Calculated properties

Calculations on AlBaLaO4 (space group Imma) with SevenNet-0 (machine-learned potential) yield a formation energy of -2.84 eV atom⁻¹.
With WC, we obtain for AsF6Mo (space group R-3) (remark: doubtful: it includes the strain energy of another functional's geometry) a formation energy of -2.07 eV atom⁻¹.
Calculations on Mo3NbSe2Te6 (space group P3m1) with LDA (remark: doubtful: it includes the strain energy of another functional's geometry) yield a formation energy of -0.41 eV atom⁻¹.
With MACE-MPA-0 (machine-learned potential), we obtain for Ag2AuIn6Pd (space group P2) a formation energy of -0.09 eV atom⁻¹.
With BLYP, we obtain for RhTa (space group P4/nmm) a formation energy of -0.45 eV atom⁻¹.
With PET-OMat-S (machine-learned potential), we obtain for FeNiPd (space group Cmcm) a formation energy of -0.04 eV atom⁻¹.
With r2SCAN+D3(BJ), we obtain for Ge2H4O2SSe (space group Pc) a formation energy of -0.30 eV atom⁻¹.
With r2SCAN, we obtain for Ag2HgSSnTe3 (space group Cm) a formation energy of -0.20 eV atom⁻¹.
With LDA, we obtain for AlAuHg2S4 (space group I-42m) (remark: doubtful: it includes the strain energy of another functional's geometry) a formation energy of -0.47 eV atom⁻¹.
With LDA, we obtain for Al4S4SeTe (space group Cm) (remark: doubtful: it includes the strain energy of another functional's geometry) a formation energy of -0.99 eV atom⁻¹.
With PET-OMat-S (machine-learned potential), we obtain for Ce4N4PdPt (space group Cmmm) a formation energy of -1.35 eV atom⁻¹.
With SCAN, we obtain for FePdPt6 (space group P4/mmm) (remark: doubtful: it includes the strain energy of another functional's geometry) a formation energy of -0.24 eV atom⁻¹.
With PET-OMat-S (machine-learned potential), we obtain for Ag2Ga2MgY2 (space group P-1) (P-1-ordered) a formation energy of -0.37 eV atom⁻¹.
With SevenNet-0 (machine-learned potential), we obtain for GaMg2O8Ti3 (space group R-3m) a formation energy of -2.69 eV atom⁻¹.
Calculations on HfNb6C2N5 (space group Imm2) with PBEsol yield a formation energy of -1.12 eV atom⁻¹.
Calculations on C4TiV2W (space group C2/m) with BEEF-vdW yield a formation energy of -0.45 eV atom⁻¹.
With r2SCAN, we obtain for In2Ir2MnPdTi2 (space group P-4m2) a formation energy of -0.50 eV atom⁻¹.
With LDA, we obtain for AlIrY (space group P-62m) a formation energy of -0.92 eV atom⁻¹.
With PBEsol, we obtain for Fe5Pt3 (space group C2/m) a formation energy of -0.11 eV atom⁻¹.
Calculations on BaHgI2O2Pb (space group Cm) with r2SCAN yield a formation energy of -1.53 eV atom⁻¹.
With r2SCAN, we obtain for CuFe3Si4 (space group R3) a formation energy of -0.16 eV atom⁻¹.
Calculations on AsClSe (space group P21/m) with LDA yield a formation energy of -0.46 eV atom⁻¹.
Calculations on C5Nb2Si2Zr (space group P3m1) (P3m1 chemical order, 30% hetero-pairs) with PET-OMat-S (machine-learned potential) yield a formation energy of 0.04 eV atom⁻¹.
Calculations on MoNi7 (space group P-6m2) with LDA yield a formation energy of -0.03 eV atom⁻¹.